DFT results

amorphous InGaZnO₄ generated with a cooling rate of 270 K/ps, O atom (bonded to 2 In and 1 Ga; 3.77 Å from the defect) at interstitial H (charge -1; as H on metal; nearest metals Zn at 1.6 Å, In at 1.8 Å, Ga at 2.5 Å, Zn at 3.0 Å and In at 3.2 Å) by LAK on r2SCAN geometries (remark: such values missed their lab check; a learned potential made the glass; usually not the lowest form at this charge) => NQCC C_Q for ¹⁷O 4.06 MHz